Simulation summary

Q: What does r²SCAN give for the 193Ir Mössbauer spectrum of Y2CoIr3 [R-3m]?
A: The quadrupole splitting ΔE_Q of Ir is -3.94 mm/s and the main component V_zz of the EFG tensor at Ir is -23.6 ×10²¹ V/m².

Task: estimate the r2SCAN+rVV10 result for C24H37AuCl4O10 [P-1].
Answer: main component V_zz of the EFG tensor at Au 8.28 ×10²¹ V/m², quadrupole asymmetry parameter for gold 0.65, abs(C_Q) for Au 110 MHz and frequency of the uppermost Au NQR line 58.5 MHz

Q: What does HSE give for KLi4Ag3F12 [Im-3]?
A: The largest absolute integrated magnetization in any Ag atomic sphere is 0.47 Bohr magnetons.

Q: What does r2SCAN with spin–orbit coupling give for positive charge carriers (holes) in Na4TiO4 [P-1] (remark: The holes are so heavy that they may hop rather than move in bands, which the calculation assumes)?
A: The peak thermoelectric power factor per relaxation time at 900 K is 7.7 ×10¹⁰ W/(m K² s).

Q: What does r2SCAN with spin–orbit coupling give for MoFeNiRh [I-4m2]?
A: The magnetocrystalline anisotropy energy per unit volume is 0.76 MJ/m³, the anisotropy energy E_ani is 0.25 meV per magnetic atom, the anisotropy field is 3.2 T, the magnetic hardness parameter is 1.63 and the upper bound on (BH)_max is 72 kJ/m³.

Q: What does r2SCAN with spin–orbit coupling give for positive charge carriers (holes) in Ba8Bi4H2O [I4/mmm] (remark: The undoped crystal's own electrons and holes change the coefficient by 10 μV/K or more up to 10¹⁸ per cm³ at 600 K and up to 10¹⁹ at 900 K, and the second set's often at heavier doping and lower temperature too. Those values hang on the gap, and on giving electrons and holes the same relaxation time. r2SCAN usually makes a gap too narrow)?
A: The peak thermoelectric power factor per relaxation time at 300 K is 2.6 ×10¹⁰ W/(m K² s), the peak thermoelectric power factor per relaxation time at 600 K is 6.8 ×10¹⁰ W/(m K² s) and the peak thermoelectric power factor per relaxation time at 900 K is 11 ×10¹⁰ W/(m K² s).

Q: What does r²SCAN give for Ti2Ni2IrPtGa2 [Pm]?
A: The D(E_F) with spin-orbit interaction is 0.61 per eV per atom.

Q: What does r²SCAN give for Zn4B6O12S [I-43m] (at 300 K)?
A: The ω at 50% κ_ph accumulation is 64 cm^-1 and the ω at 90% κ_ph accumulation is 141 cm^-1.

Q: What does r2SCAN with spin–orbit coupling give for electrons in Bi4SnTe7 [P-3m1] (remark: The undoped crystal's own electrons and holes change the coefficient by 10 μV/K or more up to 10¹⁹ per cm³ at 300 K, up to 10²⁰ at 600 K and up to 10²⁰ at 900 K, and the second set's often at heavier doping and lower temperature too. Those values, of which some even have their sign reversed, hang on the gap, and on giving electrons and holes the same relaxation time. r2SCAN usually makes a gap too narrow. HSE06 gives these bands a gap of 0.06 eV)?
A: The thermoelectric power (TEP) at 900 K with doping of 1e+18 per cubic centimetre is -25 μV K⁻¹ and the thermoelectric power (TEP) at 900 K with doping of 1e+19 per cubic centimetre is -32 μV K⁻¹.

Q: What does r2SCAN+rVV10 give for the TiSi2(001) (C54 structure)/Sb(0001) interface?
A: The work of adhesion (limited to the metal's work of cohesion) is 0.47 J/m2.

Task: estimate the r2SCAN with HSE06 band edges result for a Cd contact on Cd2SeTe(001) (remark: this method failed a lab check: a barrier's change between two contacts on one III–V crystal; this method failed a lab check: a barrier's change between two nitrides or other such compounds on Si or Ge).
Answer: n-SBH -0.16 eV

Task: estimate the r2SCAN with HSE06 band edges result for Sn incorporated on the Bi sublattice in YBiO3 [Pnma] (in the growth that favours it most).
Answer: defect formation energy ΔH_D,q (q = +1, E_F = E_V) -0.29 eV

Q: What does r2SCAN with spin–orbit coupling give for TaMnGa [Imma]?
A: The magnetocrystalline anisotropy energy per unit volume is 5.40 MJ/m³ and the anisotropy energy E_ani is 1.5 meV per magnetic atom.

Q: What does r²SCAN give for LaYCo8B2 [P6/mmm]?
A: The main component V_zz of the EFG tensor at B is -0.44 ×10²¹ V/m², the quadrupole asymmetry parameter for boron is 0.47, the abs(C_Q) for B is 0.427 MHz and the frequency of the uppermost B NQR line is 0.221 MHz.

Task: estimate the r2SCAN+U result for CaMn5O7 [P21/m].
Answer: calculated smallest direct band-gap energy E_g,dir 0.79 eV

Q: What does r2SCAN with spin–orbit coupling give for MgPtIrO6 [P-31c]?
A: The Ir orbital moment for magnetization along [120] is 0.061 Bohr magnetons, the O orbital moment for magnetization along [120] is 0.018 Bohr magnetons, the m_L(Pt) with the spin axis along [1 0 0.82] is 0.009 Bohr magnetons, the m_L(Ir) with the spin axis along [1 0 0.82] is 0.033 Bohr magnetons and the m_L(O) with the spin axis along [1 0 0.82] is 0.017 Bohr magnetons.